First-principles data

Within rev-vdW-DF2, atomic O adsorbed on bare CoSi2(111), ending in a Si-Co-Si trilayer (0.91 adsorbates per nm²) (remark: a bond of the surface opens) is found to have a shortest bond from adsorbate O to surface Si of 1.73 Å.